At the DFT-PBEsol level, ordered Sn3.5Si2.5C [R3m] shows a density of states within about 0.4 eV of the Fermi energy of 0.210 states/eV per atom. According to HSE06+D3, C2H6N4Se2 [P21/c] (at 4.5 GPa) has a lattice parameter a of 6.367 Å, a unit cell dimension b of 4.128 Å, a c-axis lattice parameter of 11.65 Å, a ρ_calc of 3.014 g/cm3, a mean nearest-neighbour distance of 1.182 Å and a shortest H–X distance (X in the first shell) of 1.020 Å. According to DFT (r2SCAN), TiRu2MoN4 [P-3m1] has a cell volume per atom of 10.0 Å^3/atom. At the SOGGA11 level, SeO3 [P-421c] shows a median optical transition energy of 7.510 eV. At the rMS-RPBEl level, RbN3 [R-3m] shows an electron effective mass of 1.00 m_e. At the DFT (r2SCAN) level, ordered InP0.4As0.4Sb0.2 [R3m] shows a ρ_calc of 5.265 g/cm3, a mean nearest-neighbour distance of 2.614 Å, a lattice parameter a of 4.322 Å, a c-axis lattice parameter of 53.10 Å and an average In-site bond length (4 nearest neighbors) of 2.651 Å. At the PET-OMAD-S (machine-learned potential) level, La4PtSe3 [Cmmm] (under uniaxial strain of -1% in the [010] direction) shows an E(ε) − E(0) of 0.739 meV per atom and a σ (uniaxial, tension positive) of -0.838 GPa. At the DFT-PBEsol level, LaCoZn3 [Pm-3m] (at 15 GPa) shows a cell volume per atom of 16.6 Å^3/atom. According to rev-vdW-DF2, Pd4Te3SeBr8 [Cm] (on the lattice of Pd4Te3SeI8) has a reciprocal of the direction-averaged inverse hole effective mass of 1.752 m_e. According to DFT (r2SCAN), La6GdSe8 [Fm-3m] (-1.2% biaxial strain in the (001) plane) has a cell volume per atom of 29.3 Å^3/atom. According to DFT (r2SCAN), PtSn4 [Ccce] (under uniaxial strain of +1% in the [100] direction) has a density of states within about 0.2 eV of the Fermi energy of 0.277 states/eV per atom, an E(ε) − E(0) of 0.873 meV per atom and a σ (uniaxial, tension positive) of 1.094 GPa. According to TM, Y2Cu3RhB4C2 [C222] (remark: doubtful: it includes the strain energy of another functional's geometry) has an E_f of -0.39 eV atom⁻¹.